DFT results

## unimolecular decomposition of MoS$_3$(g) to MoS$_2$(g) and S(g)
CCSD(T)//ωB97X-D3(BJ) results
remark: not checked against measurements; some of this molecule's thresholds have a large triples correction
bond dissociation energy D_0: 4.33 eV

## vapor-phase elimination of atomic Br from WBr5 to give WBr4
r2SCAN-D4//ωB97X-D3(BJ) results
remark: not checked against measurements
bond dissociation energy D_0: 2.19 eV

## unimolecular decomposition of CClI$_3$(g) to CI$_3$(g) and Cl(g)
PBE0-D3(BJ)//ωB97X-D3(BJ) results
remark: not checked against measurements
bond dissociation energy D_0: 2.71 eV

## gas-phase dissociation GaMe(O2CH) → Ga(O2CH) + CH3
B2GP-PLYP-D3(BJ)//ωB97X-D3(BJ) results
remark: not checked against measurements
bond dissociation energy D_0: 1.02 eV